Simulation summary

When CuAl₃P₂Se₂ (space group P4̄m2, tetragonal) is calculated with a fit to the RPA's screening (on r2SCAN's bands), the inverse screening length μ is 1.21 Å⁻¹.
When Li₃MoO₄ (space group I4̄2m, tetragonal) is calculated with a fit to the RPA's screening (on r2SCAN's bands), the inverse screening length μ is 1.39 Å⁻¹.